Calculated properties

Co2Si2Ge (space group P-3m1) was studied in DFT (PBEsol), where its electrical resistivity at 300 K equals 34.0 μΩ·cm.
Within PET-OMAD-S (machine-learned potential), SrPtP (space group P-6m2) is found to have a lowest Γ-point phonon frequency excluding acoustic modes (imaginary reported as negative) of 106.2 1/cm.
Sr2CaMg6Sb6 (space group P-31m) was studied in PET-OMat-S (machine-learned potential), where its orientation-averaged phonon thermal conductivity at 300 K equals 3.764 W/m·K, its in-plane (⊥ c) lattice thermal conductivity at 300 K equals 3.793 W/m·K, its lattice thermal conductivity in the c direction at 300 K equals 3.704 W/m·K and its direction-averaged lattice contribution to the thermal conductivity at 300 K with every element isotopically pure equals 3.798 W/m·K.
In the lab, MgSiN2 (Pna21) at ambient pressure shows a band gap of 5.6 eV (X-ray emission and absorption). Within GW (G0W0@HSE06), chalcopyrite MgSiN2 (under 20 GPa pressure) is found to have a computed band-gap energy of 5.48 eV.
Within PET-MAD-S 1.6 (machine-learned potential), intermetallic MgRhPdZn (space group F-43m) (remark: without LO-TO splitting) is found to have a top zone-centre optical mode of 303 1/cm.
Within hybrid DFT (HSE06), cesium erbium telluride (CsErTe2) (space group R-3m) (remark: not the ground state; doubtful) is found to have a computed band-gap energy of 1.98 eV.
calcium ruthenium cobalt silicide (CaRuCoSi2) (space group I-4m2) was studied in hybrid DFT (HSE06), where its computed band-gap energy equals 0.00 eV.
Within DFT (PBEsol), Cu2TlGaSe4 (space group I-42m) is found to have a volume of 23.2 Å³ per atom.
Within BLYP, intermetallic TaMnIrAl (space group F-43m) (ε_[111] = +1.5%, uniaxial) (remark: without LO-TO splitting) is found to have a top zone-centre optical mode of 292 1/cm.
strontium silver gold oxide (Sr2AgAuO4) (space group C2/m) was studied in MACE-MPA-0+D3(BJ) (machine-learned potential), where its ΔEf equals -1.66 eV/atom.
intermetallic Ta2W2Cu (space group C2/m) (constrained to the Ta2W2Mo lattice) was studied in hybrid DFT (HSE06), where its density of states within about 0.2 eV of the Fermi energy equals 0.710 states/eV per atom.
Within hybrid DFT (HSE06), Ta2Zr2GeSi (space group P4mm) is found to have a density of states within about 0.2 eV of the Fermi energy of 0.509 states/eV per atom.